{"compound": "Hf2Zr3BN4", "space_group": "C2/m", "method": "AM05", "remark": "doubtful: it includes the strain energy of another functional's geometry", "mixing energy relative to Hf5BN4 and Zr5BN4 in the I4/m structure [meV/atom]": -0.241}